Calculated properties

GGA-PBE gives SrCaTi2O6 [I-42m] (remark: doubtful: it includes the strain energy of another functional's geometry) a formation energy referenced to the I4/mcm phases of SrTiO3 and CaTiO3 of 7.185 meV/atom.